| compound | space group | case | method | remark | result |
|---|---|---|---|---|---|
| monoclinic GaTlZnSe2Te2 | C2 | - | HSE03 | - | calculated band gap 0.75 eV |
| triclinic C6H12N2PdS4 | P-1 | at 6 GPa | r2SCAN+rVV10 | - | harmonic mean of the directional hole effective masses 1.979 m₀ |
| monoclinic NaO2I | C2/c | - | MGGAC | - | median photon energy of the optical transitions 6.296 eV |
| orthorhombic PdAg2Ba | Cmcm | under biaxial strain of +1.6% in the (100) plane | PBEsol | - | D(E) averaged from about 0.2 eV below to about 0.2 eV above E_F 0.373 states/eV per atom; ΔE vs. the undeformed cell 1.857 meV atom⁻¹; average of the two in-plane principal stresses (tension taken as positive) 0.926 GPa |
| orthorhombic Pd3Pt2CoMn2 | Amm2 | at 10 GPa | r2SCAN | - | net magnetization 1.40 μB/atom |
| SnH2F2 | C2/c | - | mBEEF | - | calculated band gap 5.87 eV |
| orthorhombic Y8C2BiP3 | Amm2 | - | PET-OMat-S (machine-learned potential) | - | ΔE_f -0.79 eV/atom |
| triclinic C30H20OS | P-1 | - | r2SCAN+D3(BJ) | - | m_e* 2.36 m₀ |
| cubic UNaK2I6 | Fm-3m | - | SOGGA | doubtful: it includes the strain energy of another functional's geometry | ΔE_f -1.12 eV/atom |
| orthorhombic SnCdPb2Te4 | Cccm | under uniaxial strain of +1.6% in the [100] direction | r2SCAN | - | a 9.161 angstrom; cell parameter along the b axis 12.75 angstrom; lattice parameter c 8.947 angstrom; mass density 7.348 g/cc; average nearest-neighbor distance 3.142 angstrom; min. Sn–1NN distance 3.147 angstrom |
| trigonal HgCd2MgTe4 | P3m1 | P3m1 ordering, 40% unlike pairs | SevenNet-0 (machine-learned potential) | - | energy measured from that of the P3m1 ordering with an unlike-pair fraction of 20% -2.883 meV atom⁻¹ |
| tetragonal Zn4LaBa3 | P4/mmm | - | r2SCAN | - | D(E) averaged from about 0.2 eV below to about 0.2 eV above E_F 0.794 states/eV per atom |